DFT results

| formula | symmetry | system | measured | functional | result |
|---|---|---|---|---|---|
| cubic ScWF6 | Fm-3m, #225 | - | - | PBEsol | Poisson's ratio (Hill average) 0.364 |
| trigonal In3Ga5Se5S3 | P3m1, #156 | - | - | PET-OMat-S+D3(BJ) (machine-learned potential) | formation energy -0.56 eV per atom |
| orthorhombic BaPt2Si | Pmmn, #59 | - | - | MACE-MPA-0 (machine-learned potential) | shear modulus (Hill average) 24.82 GPa; Young's modulus (Hill average) 67.53 GPa; Poisson's ratio (Hill average) 0.360; longitudinal speed of sound in a polycrystal 3.389 km/s; transverse speed of sound in a polycrystal 1.584 km/s; elastic Debye temperature 185.9 K |
| hexagonal TiWAlC | P-6m2, #187 | -1% uniaxial strain along [1-100] | - | r2SCAN | density of states within about 0.2 eV of the Fermi level 0.556 states/eV per atom; energy relative to the unstrained cell 1.221 meV/atom; uniaxial stress, positive in tension -2.970 GPa |
| Ga4TeSe3 | R3m | - | - | rev-vdW-DF2 | volume 26.4 Å³ per atom |
| monoclinic Zr2CoPdSi2 | C2/m, #12 | - | - | r2SCAN | density 7.186 g/cm³; mean distance to the nearest neighbour 2.485 Å; lattice constant a 9.657 Å; lattice constant b 3.695 Å; lattice constant c 5.234 Å; β of the conventional cell 91.68 ° |
| orthorhombic NbV2Si6 | C222, #21 | on the lattice of NbV2Ge6 | - | SOGGA | density of states within about 0.2 eV of the Fermi level 0.537 states/eV per atom |
| triclinic HfTi7O16 | P1, #1 | +2% uniaxial strain along [001] | - | HSE06 | theoretical smallest direct gap 3.957 eV |
| cubic cadmium oxide | Fm-3m, #225 | +2% biaxial strain in the (001) plane | unstrained CdO (rock-salt, Fm-3m): density 8.15 g/cm³ | r2SCAN | density 7.922 g/cm³; mean distance to the nearest neighbour 2.318 Å; shortest distance from Cd to its first shell of neighbours 2.318 Å; longest distance from Cd to its first shell of neighbours 2.409 Å; strain normal to the (001) plane -1.867 % |
| orthorhombic TiTa | Pmmn, #59 | on the lattice of TiMo | - | PBEsol | bulk modulus 207 GPa |
| monoclinic TiSi3O8 | P2/m, #10 | - | - | optB88-vdW | theoretical smallest direct gap 1.219 eV |
| cubic Hf2Rh6C | Fm-3m, #225 | - | - | HSE06 | density of states within about 0.2 eV of the Fermi level 0.392 states/eV per atom |
| cubic PdAu | Pm-3m, #221 | - | - | EAM (force field) | volume 16.1 Å³ per atom |
| CsCdZn3As3 | Pmm2 | - | - | r2SCAN | volume 24.6 Å³ per atom |
| rhombohedral CdNbO3 | R-3, #148 | - | - | PBEsol | reflectance at 589 nm 19.88 %; refractive index at 589 nm 2.027; extinction coefficient at 589 nm 0.978; refractive index at 193 nm 1.723; extinction coefficient at 193 nm 1.179 |
| triclinic LuSc5Se4O4 | P-1, #2 | - | - | MACE-MPA-0 (machine-learned potential) | volume 17.1 Å³ per atom |